{"formula": "NbPF", "sg": "No. 187", "xc": "PBE+D3(BJ)", "E_form [eV/atom]": -1.00}
{"formula": "tin carbide", "sg": "No. 119", "xc": "r2SCAN meta-GGA", "E_form [eV/atom]": 1.26}
{"formula": "Sb3B5N8", "sg": "No. 156", "xc": "r2SCAN meta-GGA", "DOS within ~0.4 eV of E_F [states/eV per atom]": 0.088}
{"formula": "Ba4Nb2O9 (barium niobium oxide)", "sg": "No. 176", "case": "+2.4% (0001) biaxial strain", "xc": "DFT (PBEsol)", "energy difference ΔE with respect to the unstrained lattice [meV/atom]": 8.615, "average in-plane stress (tensile positive) [GPa]": 3.361}
{"formula": "SnGeSi4N8", "sg": "No. 6", "case": "+0.8% (001) biaxial strain", "xc": "GFN1-xTB (tight binding)", "cell volume per atom [A^3/atom]": 11.9}
{"formula": "SrPbZr2O6 (strontium lead zirconium oxide)", "sg": "No. 121", "case": "+3% (001) biaxial strain", "xc": "DFT (PBEsol)", "strain component in the direction normal to (001) [%]": -1.613}
{"formula": "InScNP", "sg": "P3m1", "xc": "DFT (PBE)", "remark": "doubtful", "static dielectric constant ε_0": 15.6}
{"formula": "intermetallic AgCu2AuSn2", "sg": "No. 107", "case": "at a pressure of 4.5 GPa", "xc": "r2SCAN meta-GGA", "DOS within ~0.2 eV of E_F [states/eV per atom]": 0.279}
{"formula": "Li2Ga2SeTe3", "sg": "No. 42", "case": "at a pressure of 4.5 GPa", "xc": "PBE+D4", "theoretical E_g [eV]": 0.00}
{"formula": "B2NP", "sg": "R3m", "case": "-1.5% biaxial strain in the (0001) plane", "xc": "PET-OMAD-S (machine-learned potential)", "energy difference ΔE with respect to the unstrained lattice [meV/atom]": 5.850, "average in-plane stress (tensile positive) [GPa]": -7.304}
{"formula": "CsRb3Fe2O5 (cesium rubidium iron oxide)", "sg": "No. 15", "xc": "PBE+U", "maximum atom-resolved spin moment [Bohr magnetons]": 4.110}
{"formula": "intermetallic RuAl2", "sg": "No. 139", "xc": "DFT (PBEsol)", "remark": "without LO-TO splitting", "highest-frequency Γ mode without LO–TO splitting [cm^-1]": 447}